Task: estimate the r2SCAN+DMFT at 600 K with a fixed double counting result for chromium(II) telluride (P4/nmm, #129) (double counting: fixed, kelvin: 600).
Answer: magnetic-ion share of the DMFT DOS at the gap edge where that share is smaller (0 if gapless or if a wide band sets the gap) 0.00 %

Q: What does r2SCAN give for strontium zirconium trioxide (C2221, #20)?
A: The formation enthalpy is -3.4 eV per atom.
In experiments on SrZrO3 (Pnma), the formation enthalpy is -1767.3 kJ/mol, or -3.6634 eV/atom (298 K).

Q: What does r2SCAN+rVV10 give for CrNbP3 (Cmc21, #36)?
A: The net magnetic moment μ is 0.0 μB/atom.

Task: estimate the r2SCAN result for YPt2In (Fm-3m).
Answer: net magnetic moment μ 0.0 μB/atom